Computed values

r2SCAN meta-GGA predicts that a Zn atom (bonded to 3 O and 1 H; to 4 O without the defect; 1.77 Å from the defect) at interstitial H (charge -1; as H on metal; nearest metals Ga at 1.6 Å, Zn at 1.8 Å, Zn at 2.9 Å, Zn at 3.2 Å and Zn at 3.3 Å) in amorphous InGaZnO4 (remark: not checked against measurements; a learned potential made the glass; the structure isn't a minimum in HSE06; usually not the lowest form at this charge; without the cell's charged background, about 0.2 eV higher per unit of positive charge; with the core hole its sign may differ) has an initial-state Zn 1s binding energy relative to the average for zinc in the defect-free film of 0.56 eV and a defect-induced initial-state shift in the Zn 1s binding energy of the same atom of 0.22 eV.